Simulation summary

At the the study of doping limits (r2SCAN, against HSE06's band edges) level, the indium tin oxide In4Sn3O12 (P-1) shows a n-type doping limit below the conduction-band bottom of -0.70 eV, a p-type doping limit above the valence-band top of 2.21 eV and a lower doping limit of -0.70 eV.
According to r²SCAN, the (101) face of yttrium iridium oxide Y2IrO6 (P212121) has an adsorption energy of whole H2 in r2SCAN of -0.19 eV.
According to r2SCAN+rVV10, Ba3(AsO4)2 (R-3m) has a density of 5.67 g/cm³, an energy above competing phases of -184 meV/atom and a cohesive energy of 5.33 eV/atom. In experiments on it, the density is 5.612 g/cm³ (trigonal).
At the r²SCAN level, the Nb-W-Mo compound Nb2W3Mo2 (R-3m) shows an energy of the cheapest swap of two unlike atoms of 0.07 eV.